First-principles data

Compound	Symmetry	System	Method	Remark	Result
CuNi	P4/nmm	-	r²SCAN with spin–orbit coupling	-	MAE density -0.19 MJ/m³
Au₂Ti₅Si₂	Cmce	197Au Mössbauer effect	r2SCAN meta-GGA	-	quadrupole splitting (QS) at the Au site -2.42 mm/s; EFG V_zz (Au) -20.2 ×10²¹ V/m²; EFG asymmetry parameter η at the Au site 0.90
tellurium(101̄0) [P3₁21]/hafnium oxide (001) [P4₂/nmc] stack	-	-	r²SCAN+rVV10	-	interfacial dipole -0.34 eV
trigonal Te	-	interstitial tellurium	HSE06 hybrid DFT	-	E(2+/0) - E_VBM 0.11 eV; E_CBM - E(2+/0) 0.49 eV
Y2RuAu	P4/mmm	-	r2SCAN meta-GGA	-	EFG asymmetry parameter η at the Au site 0.00; abs(C_Q) for Au 107 MHz; highest zero-field quadrupole resonance frequency of the Au nuclei 53.7 MHz
NaO₂F₂	P1̄	-	r²SCAN+rVV10 shifted to the HSE06 gap	-	α_direct at λ = 589 nm 25 per μm
Ni₂ZrSc₂	P4/mbm	-	r2SCAN meta-GGA	-	ħω of the lowest plasmon 6.87 eV
sphene (TiCaSiO₅)	C2/c	aluminum atom occupying a silicon lattice site, growth conditions giving the lowest defect formation energy	r²SCAN with HSE06 band edges	-	formation energy for E_F in the middle of the band gap 0.61 eV
Pt₂IrCr	P4/mmm	-	r2SCAN meta-GGA	-	abs(C_Q) for Ir 70.9 MHz; highest zero-field quadrupole resonance frequency of the Ir nuclei 35.4 MHz; EFG V_zz (Pt) 3.80 ×10²¹ V/m²; EFG asymmetry parameter η at the Pt site 0.74
IrNiZr₂	Pmn2₁	-	r2SCAN meta-GGA	-	abs(C_Q) for Ir 434 MHz; highest zero-field quadrupole resonance frequency of the Ir nuclei 231 MHz
VCa₂O₄Cl	Pbcm	molybdenum atom occupying a vanadium lattice site, growth conditions giving the lowest defect formation energy	r²SCAN with HSE06 band edges	further charges may be stable	formation energy (charge +1, Fermi level at VBM) -2.84 eV; formation energy (charge 0, Fermi level at VBM) 0.75 eV
lautite (CuAsS)	Pnma	-	r²SCAN with spin–orbit coupling	The undoped crystal's own electrons and holes change the coefficient by 10 μV/K or more up to 10¹⁹ per cm³ at 300 K, up to 10²⁰ at 600 K and up to 10²⁰ at 900 K, and the second set's often at heavier doping and lower temperature too. Those values, of which some even have their sign reversed, hang on the overlap, and on giving electrons and holes the same relaxation time. r2SCAN can close a real gap. HSE06 gives these bands a gap of 0.57 eV	S_a (undoped, 600 K) 5 uV/K
Ir₃Ni	Cmmm	-	r²SCAN with spin–orbit coupling	-	Ni orbital moment for magnetization along the b axis 0.035 μ_B; μ_orb of Ni (spins ∥ c) 0.017 μ_B
ZnCr₂C	P6₃/mmc	-	r²SCAN with spin–orbit coupling	-	MAE density 0.13 MJ/m³; magnetocrystalline anisotropy energy 0.018 meV per magnetic atom
CaZnIn4	Cmcm	-	r2SCAN meta-GGA	-	convex hull distance ΔE_hull 50 meV/atom
Hf2ON2	P1	C on N's site, site 1a at 0.5 0.26 0.03, in the growth that favours it most	r²SCAN with HSE06 band edges	further charges may be stable	formation energy for E_F in the middle of the band gap 2.46 eV
cubic Mo₄GaSe₈	-	-	r2SCAN meta-GGA	-	Ga 4s PDOS per atom integrated over occupied states 1.1; normalized first moment of the occupied Ga 4s projected density of states about the VBM -7.66 eV; Ga 4p PDOS per atom integrated over occupied states 1.7; Mo 4d PDOS per atom integrated over occupied states 5.2; normalized first moment of the occupied Mo 4d projected density of states about the VBM -2.42 eV; Se 4p PDOS per atom integrated over occupied states 4.3
spinel Fe₂ZnO₄	-	-	HSEsol	in its own antiferromagnetic order	magnetic moment 0.00 μB per atom
Y3Co2In	P4/mmm	-	r²SCAN with spin–orbit coupling	-	MAE density -0.16 MJ/m³; magnetocrystalline anisotropy energy -0.065 meV per magnetic atom
Cu₃POSe₃	Cm	fluorine atom occupying a selenium lattice site, at (1.0, 0, 0.36), Wyckoff 2a	HSE06 hybrid DFT	-	E(+/-) - E_VBM 0.52 eV; E_CBM - E(+/-) 0.75 eV
IrTiYO₆	C2/c	193Ir Mössbauer effect	r2SCAN meta-GGA	-	quadrupole splitting (QS) at the Ir site 2.14 mm/s; EFG V_zz (Ir) 13.6 ×10²¹ V/m²; EFG asymmetry parameter η at the Ir site 0.32
LaBaSi₂	Amm2	-	r2SCAN meta-GGA	-	abs(C_Q) for La 37.7 MHz; highest zero-field quadrupole resonance frequency of the La nuclei 7.52 MHz
Cd₄HgTe₅	R3m	-	r²SCAN+rVV10	-	Hg RMS displacement per axis at 298 K 0.212 Å; Cd RMS displacement per axis at 298 K 0.168 Å; Te RMS displacement per axis at 298 K 0.150 Å
GaBiSr₂O₆	I4/m	-	HSE06 with spin–orbit coupling	-	Seebeck coefficient S of the undoped material at 900 K -779 uV/K
Pt(SO4)2	C2/m	at 300 K	r²SCAN+rVV10	-	lattice thermal conductivity κ_L 6.0 W/m·K; phonon thermal conductivity of the isotopically pure crystal 6.0 W/m·K; phonon thermal conductivity κ_ph in grains of size 100 nm 4.7 W/m·K; lattice thermal diffusivity α_L 2.9 mm²/s; heat-capacity-weighted mean anharmonic linewidth relative to frequency (%) 1.3
P-3m1 SrMg2Bi2(0001) on C2/c Bi2Se3O10(100)	-	-	r²SCAN+rVV10 with HSE06 band edges	this method missed its lab check	conduction band discontinuity ΔE_c (positive if higher in the film) -0.06 eV
iron(110)–monolayer bismuth oxybromide interface	-	-	r²SCAN+rVV10 with HSE06 band edges	this method failed a lab check: a barrier's change between two contacts, against spectra	n-type Schottky barrier height -0.633 eV
Zn₂AuHf₂	P4/mbm	197Au Mössbauer effect	r2SCAN meta-GGA	-	quadrupole splitting (QS) at the Au site 1.68 mm/s; EFG V_zz (Au) 15.9 ×10²¹ V/m²; EFG asymmetry parameter η at the Au site 0.00
MgZnTe2	Pmn21	-	r²SCAN+rVV10	-	rms vibrational amplitude of Mg in the a direction at 298 K 0.138 Å; rms vibrational amplitude of Mg in the b direction at 298 K 0.133 Å; 298 K rms displacement ⟨u_c²⟩^(1/2) of magnesium atoms 0.139 Å; rms vibrational amplitude of Zn in the a direction at 298 K 0.132 Å; rms vibrational amplitude of Zn in the b direction at 298 K 0.132 Å; 298 K rms displacement ⟨u_c²⟩^(1/2) of zinc atoms 0.134 Å
AuOF	R-3	-	r2SCAN meta-GGA	-	EFG V_zz (Au) 5.35 ×10²¹ V/m²; EFG asymmetry parameter η at the Au site 0.46; abs(C_Q) for Au 70.7 MHz; highest zero-field quadrupole resonance frequency of the Au nuclei 36.6 MHz
Au₂Ag₉Sb	P4/mmm	197Au Mössbauer effect	r2SCAN meta-GGA	-	quadrupole splitting (QS) at the Au site 0.23 mm/s
Ag2ZnSnTe3S	Cm	-	r²SCAN+rVV10	-	rms vibrational amplitude of Sn in the a direction at 298 K 0.119 Å; rms vibrational amplitude of Sn in the b direction at 298 K 0.118 Å; 298 K rms displacement ⟨u_c²⟩^(1/2) of tin atoms 0.120 Å; rms vibrational amplitude of Te in the a direction at 298 K 0.148 Å; rms vibrational amplitude of Te in the b direction at 298 K 0.135 Å; 298 K rms displacement ⟨u_c²⟩^(1/2) of tellurium atoms 0.135 Å